## Mg₃ZnCd₂S₃Se₃ [Cm], -3% uniaxial strain along [010]
r2SCAN results
hole mass (harmonic mean over directions): 0.465 m_e
energy relative to the unstrained cell: 4.241 meV/atom
uniaxial stress, positive in tension: -1.798 GPa

## W₄S₅Se₃ [P3m1], -1% biaxial strain in the (0001) plane
PBE+D3(BJ) results
hole mass (harmonic mean over directions): 1.044 m_e
energy relative to the unstrained cell: 3.232 meV/atom
mean in-plane stress, positive in tension: -2.809 GPa

## MgCo₂O₃ [P3m1]
LDA+U results
remark: not the ground state; doubtful
hole mass (harmonic mean over directions): 0.782 m_e

## Cs2Tl2BrCl5 [I4mm], -2.4% uniaxial strain along [100]
PBEsol results
remark: doubtful
hole mass (harmonic mean over directions): 0.558 m_e

## CdMg₃O₄ [Pm]
PBE results
hole mass (harmonic mean over directions): 1.238 m_e

## Al₅P₄As [Imm2], -3% uniaxial strain along [100]
PBE+D3(BJ) results
hole mass (harmonic mean over directions): 0.412 m_e

## MgZn2O3 [Cc], -4.5% uniaxial strain along [001], other dimensions held
PBEsol results
hole mass (harmonic mean over directions): 0.782 m_e
energy relative to the unstrained cell: 15.15 meV/atom
uniaxial stress, positive in tension: -8.821 GPa

## Sn₃GeSi₂N₈ [Pm], +3% biaxial strain in the (001) plane
PBEsol results
hole mass (harmonic mean over directions): 1.960 m_e
energy relative to the unstrained cell: 13.50 meV/atom
mean in-plane stress, positive in tension: 5.347 GPa

## HfZrGe₂O₈ [I4̄]
r2SCAN results
remark: doubtful
hole mass (harmonic mean over directions): 1.429 m_e

## Sr₂BiNbO₆ [I4/m]
r2SCAN results
hole mass (harmonic mean over directions): 0.428 m_e

## 3C-silicon carbide [F4̄3m], +1% biaxial strain in the (001) plane
PBE results
hole mass (harmonic mean over directions): 0.536 m_e
expt.: unstrained SiC (3C, F-43m): hole mass = 0.45 m_e

## GeSb2STe3, sheet, -1.5% uniaxial strain in its plane, at right angles to a shortest lattice vector
PBEsol results
remark: doubtful: the k-points may have missed a band edge, or a crossing of bands
hole mass (harmonic mean over directions): 0.159 m_e

## xanthoconite silver thioarsenite
PBE+D3 results
remark: doubtful
hole mass (harmonic mean over directions): 1.337 m_e

## Y₄PO₄I [C2/m]
r2SCAN results
remark: doubtful
hole mass (harmonic mean over directions): 0.435 m_e

## ScYN₂ [P3m1], on the lattice of ScInN2
r2SCAN results
remark: doubtful
hole mass (harmonic mean over directions): 2.727 m_e

## Tl2ZnZrS4 [C2/m], +2% biaxial strain in the (001) plane
PBE results
hole mass (harmonic mean over directions): 0.580 m_e
energy relative to the unstrained cell: 3.705 meV/atom
mean in-plane stress, positive in tension: 1.218 GPa

## Li₃Ag₂F₅ [Immm], +1.6% biaxial strain in the (001) plane, other dimensions held
PBEsol results
hole mass (harmonic mean over directions): 2.331 m_e
energy relative to the unstrained cell: 2.362 meV/atom
mean in-plane stress, positive in tension: 2.169 GPa

## BaSr₂Ti₃O₉ [P3̄m1]
r2SCAN results
remark: doubtful
hole mass (harmonic mean over directions): 1.167 m_e

## Li₈HfO₆ [R3̄], +3.6% biaxial strain in the (0001) plane, other dimensions held
PBEsol results
hole mass (harmonic mean over directions): 1.243 m_e
energy relative to the unstrained cell: 14.75 meV/atom
mean in-plane stress, positive in tension: 7.549 GPa

## CdZnTi2O6 [R3]
PW91 results
remark: doubtful
hole mass (harmonic mean over directions): 1.803 m_e

## TiSiO₄ (titanium orthosilicate) [P3̄m1]
PBE results
hole mass (harmonic mean over directions): 1.159 m_e

## Mg₂Cd₄S₃Se₃ [P3m1]
WC results
hole mass (harmonic mean over directions): 0.371 m_e

## Al₂NP [P6̄m2]
r²SCAN+rVV10 results
hole mass (harmonic mean over directions): 1.310 m_e

## hexagonal yttrium orthoaluminate [P6₃/mmc]
PBE results
hole mass (harmonic mean over directions): 1.220 m_e

## GeSb₂S₄ [R3m]
rVV10 results
remark: doubtful: the gap is so narrow that the bands may be inverted
hole mass (harmonic mean over directions): 0.462 m_e

## Al₃PAs₂ [I4̄m2]
LDA results
hole mass (harmonic mean over directions): 0.248 m_e

## MoSe₂ (molybdenum diselenide), atomically thin sheet
LDA results
hole mass (harmonic mean over directions): 0.632 m_e

## Sn2Ge3SiN8 [Cm], -2.4% uniaxial strain along [001]
PBEsol results
remark: doubtful
hole mass (harmonic mean over directions): 0.832 m_e

## Ga₃Al₂Sb₅ [R3m], at 6 GPa
PBE results
hole mass (harmonic mean over directions): 0.108 m_e

## Zr₃N₂O₃ [Cmc2₁], -2.25% biaxial strain in the (001) plane, other dimensions held
PBE results
remark: doubtful
hole mass (harmonic mean over directions): 1.782 m_e

## LaTeCl [P4/nmm], -3.6% uniaxial strain along [110]
AM05 results
hole mass (harmonic mean over directions): 0.384 m_e

## P4S5 [P21/m], +5.4% shear strain between [100] and [010]
LAK results
hole mass (harmonic mean over directions): 1.492 m_e